{"formula": "tetragonal Sn5AgAs4", "sg": "I4/mmm", "xc": "r²SCAN", "plasma frequency [eV]": 7.08, "rms Fermi velocity [×10⁵ m/s]": 11.5, "resistivity times mean free path [×10⁻¹⁶ Ω m²]": 11.7, "lowest plasma frequency [eV]": 4.28, "highest plasma frequency [eV]": 8.13, "resistivity times mean free path along best axis [×10⁻¹⁶ Ω m²]": 9.15}
{"formula": "orthorhombic GaIn2Mg8", "sg": "Immm", "xc": "r²SCAN", "field gradient Vzz (In) [×10²¹ V/m²]": -2.13, "field gradient's asymmetry (In)": 0.40, "quadrupole coupling size (In) [MHz]": 39.8, "highest NQR line (In) [MHz]": 6.55, "field gradient Vzz (Ga) [×10²¹ V/m²]": 4.30, "field gradient's asymmetry (Ga)": 0.92}
{"formula": "Cr2Pd4Cu3", "sg": "C2/m", "xc": "r²SCAN", "electrons per atom (filled shells, Cr 3d)": 4.9, "band centre from the Fermi level (filled shells, Cr 3d) [eV]": -1.82, "electrons per atom (filled shells, Pd 4d)": 9.4, "band centre from the Fermi level (filled shells, Pd 4d) [eV]": -3.10, "electrons per atom (filled shells, Cu 3d)": 9.8, "band centre from the Fermi level (filled shells, Cu 3d) [eV]": -2.54}
{"formula": "Na2MnO2", "sg": "C2/c", "xc": "r²SCAN+U", "net magnetic moment [μB/atom]": 0.00}
{"formula": "tetragonal PtRhFe6", "sg": "P4/mmm", "xc": "r²SCAN", "magnetisation [T]": 2.17, "spin polarisation at Fermi level [%]": -42}
{"formula": "monoclinic PaSrK2Se4", "sg": "P2/m", "xc": "r²SCAN+rVV10", "mean Bader charge (K) [e]": 0.80, "mean Bader charge (Sr) [e]": 1.49, "mean Bader charge (Pa) [e]": 2.12, "mean Bader charge (Se) [e]": -1.31}
{"formula": "rhombohedral RhGaZn3O6", "sg": "R3m", "xc": "r²SCAN", "mean Bader basin volume (Zn) [Å³]": 10.3, "mean Bader basin volume (Ga) [Å³]": 7.7, "mean Bader basin volume (Rh) [Å³]": 12.9, "mean Bader basin volume (O) [Å³]": 11.9}
{"formula": "monoclinic Mn2Se3", "sg": "C2/m", "xc": "r²SCAN", "remark": "metallic, and in good metals electrons carry most of the heat", "bulk over shear modulus": 1.57, "longitudinal sound speed [km/s]": 3.91, "transverse sound speed [km/s]": 2.30, "mean sound speed [km/s]": 2.54, "Debye temperature [K]": 272, "minimum lattice thermal conductivity [W/(m K)]": 0.61}
{"formula": "rhombohedral Cr8Ta3Ti", "sg": "R3m", "xc": "r²SCAN", "nearest neighbours (Cr–Cr) [Å]": 2.42, "nearest neighbours (Ta–Cr) [Å]": 2.83, "nearest neighbours (Ti–Cr) [Å]": 2.84}
{"formula": "tetragonal KFr4F5", "sg": "I4/m", "xc": "r²SCAN shifted to the HSE06 gap", "onset of direct absorption at 1 per μm [eV]": 6.73, "theoretical onset above band gap [eV]": 0.34, "onset of direct absorption at 10 per μm [eV]": 7.79, "direct absorption at 589 nm [per μm]": 0.00, "efficiency of an ideal solar cell 0.5 μm thick by direct absorption [%]": 0.0}
{"formula": "tetragonal BiLa8Sb5", "sg": "I-4", "xc": "r²SCAN+rVV10", "volume [Å³/atom]": 32.6}
{"formula": "cubic NbCs2Br6", "sg": "Fm-3m", "xc": "r²SCAN+rVV10 shifted to the HSE06 gap", "direct absorption at 589 nm [per μm]": 0.00, "efficiency of an ideal solar cell 0.5 μm thick by direct absorption [%]": 9.2}